Computed values

LuScO3 (P63cm), (11-20) surface; r²SCAN; surface energy per unit area 1.17 J m-2
K4PtRb4 (130) surface (No. 87); r²SCAN (remark: perhaps lowered by a distortion); surface energy per unit area 0.11 J m-2
Y2HfO5 (C2/c), (11-2) surface; r²SCAN; surface energy per unit area 0.74 J m-2
AuHg2O4P (210) surface (No. 55); r²SCAN; surface energy per unit area 0.51 J m-2
BNZr2 (010) surface (No. 63); r²SCAN; surface energy per unit area 1.53 J m-2
rubidium tellurite (10-12) surface (No. 147); r²SCAN; surface energy per unit area 0.27 J m-2
Ta5Nb4Ni28 (C2/m), (20-1) surface, no spin; r²SCAN; surface energy per unit area 2.90 J m-2
AlBe2Ir (100) surface (No. 225); PBEsol; surface energy per unit area 1.37 J m-2
cubic Laves phase Be2Cu (110) surface; r²SCAN; surface energy per unit area 2.38 J m-2
CsH3Sn (02-21) surface (No. 160); r2SCAN+rVV10; surface energy per unit area 0.15 J m-2
Be2Co (10-10) surface (No. 189); r²SCAN (remark: perhaps lowered by a distortion); surface energy per unit area 2.25 J m-2
pentaniobium trisilicide (112) surface (No. 140); r²SCAN; surface energy per unit area 2.40 J m-2